Calculated properties

Compound	Symmetry	Method	Theoretical band-gap energy [eV]
Sr₃Co₂O₅Cl₂	No. 44	r2SCAN+U+rVV10	1.37